Calculated properties

Within rev-vdW-DF2, the reaction CF3C(O)2CHC(CF3)O* → hfac* + O* on Ir(111) (hfac: hexafluoroacetylacetonate) is found to have a carbon-oxygen distance in the activated complex (bond being broken) of 1.75 Å, a transition-state imaginary-mode wavenumber with immobile slab atoms, sign dropped of 258 cm-1, a total net Bader charge of the adsorbed species in the TS geometry of -1.50 e and a zero-point energy contribution to the forward activation barrier of -0.05 eV.
Within ωB97M-V/SMD//B3LYP-D4, Si-C bond breaking by F⁻ in the water-solvated SiF3-CH3 cluster model of a low-dielectric-constant organosilicate (4 additional explicit water molecules, 1 M etchant, associative mechanism) (remark: this method missed its lab check; the change with temperature is unreliable) is found to have a maximum Gibbs energy rise from the reactants or any minimum to a later transition state at 80 °C of 127.8 kJ/mol and a log10 k (Eyring, per bond, k in s⁻¹, 80 °C, 1 M etchant) of -6.0.
the Rh adatom on CsCl-structured RhAl(111) with Al termination (unreconstructed, termination with the lowest surface energy) was studied in PBEsol + transition-state theory with r²SCAN vibrations (remark: the same calculation in r2SCAN missed its lab check on pure metals' adatoms; this ideal face wouldn't be stable in equilibrium), where its log10 D_defect (cm²/s) at 300 °C equals -21.6, its log10 of the surface mass-transport diffusivity δD (cm³/s) at 100 °C, stoichiometric crystal equals -43.9, its log10 of the surface mass-transport diffusivity δD (cm³/s) at 300 °C, stoichiometric crystal equals -31.9 and its log10 of the surface mass-transport diffusivity δD (cm³/s) at 400 °C, stoichiometric crystal equals -28.5.
CO2(ads) → CO(ads) + O(ads) on tetragonal MoSi2(112) (Si termination, O precoverage 7.3 nm⁻²) (periodic surface cell of 1.24 square nanometres) was studied in harmonic transition-state theory on optB88-vdW//rev-vdW-DF2 (remark: the same calculation in rev-vdW-DF2 missed its lab check on clean surfaces' barriers; the layer has a lower arrangement that the search missed; the surface itself rearranges; counts from the reactant's rearranged layer; the top may be too high, as its layer is in a higher form than the reactant's; may include a further rebuilding of the surface; any barrier to entering the layer is left out; only an estimate, as no saddle converged), where its log10 of the probability of reaction per impinging gas molecule at 300 °C, provided the layer does not block it equals 0.0.
Within r²SCAN+rVV10, AlMe2Cl adsorbed on GaN(10-10), with one F on each top Ga and one H on each top N (associative (non-dissociative) adsorption at 1.01 nm⁻²) (remark: not checked against measurements; counts from the monomer, though the vapour can be largely dimers; at best metastable, as a reacted form is lower in r2SCAN+rVV10) is found to have an adsorption energy, negative when adsorption is favourable of -1.41 eV.
Within rev-vdW-DF2, NH(ads) on Ru(10-11) (periodic surface cell of 0.93 square nanometres) is found to have an average formation energy per adsorbate at a coverage of 1.1 nm⁻², relative to gas-phase NH3 and H2 of -0.98 eV, an average formation energy per adsorbate at a coverage of 4.3 nm⁻², relative to gas-phase NH3 and H2 of -0.89 eV, an average formation energy per adsorbate at a coverage of 7.6 nm⁻², relative to gas-phase NH3 and H2 of -0.75 eV, an average formation energy per adsorbate at a coverage of 9.7 nm⁻², relative to gas-phase NH3 and H2 of -0.58 eV, an average formation energy per adsorbate at a coverage of 10.8 nm⁻², relative to gas-phase NH3 and H2 of -0.47 eV and an average formation energy per adsorbate at a coverage of 11.9 nm⁻², relative to gas-phase NH3 and H2 of -0.29 eV.
An O atom (bonded to 2 Ga and 1 Zn; 3.47 Å from the defect) at interstitial H (charge -1; as H on metal; nearest metals Zn at 1.7 Å, Ga at 1.7 Å, Ga at 3.1 Å, In at 3.4 Å and In at 3.4 Å) in InGaZnO4 in the amorphous phase was studied in r2SCAN (remark: not checked against measurements; a learned potential made the glass; usually not the lowest form at this charge; includes a lasting rearrangement of the glass; without the cell's charged background, about 0.2 eV higher per unit of positive charge; with the core hole its sign may differ), where its initial-state contribution to the O 1s binding energy shift from the average over O atoms in the defect-free film equals 0.28 eV and its initial-state oxygen 1s core-electron binding energy minus that of the same atom without the defect equals -0.07 eV.
Within HSE06 (partly with r²SCAN force constants) + T-matrix, Al in an interstitial position in gallium arsenide (in the q = +3 charge state) (remark: not checked against measurements; the defect's scattering is probably a little low; a weak resonance can come from the cell's size) is found to have a frequency of resonant phonon scattering of 4.1 THz.